First-principles data

compound & symmetry & case & functional & remark & mean electronic relative permittivity & long-wavelength refractive index (mean over directions) \\
\hline
LiSrAs & P-6m2 & fixed LiBaAs cell & DFT (PBEsol) & doubtful & 9.986 & 3.160 \\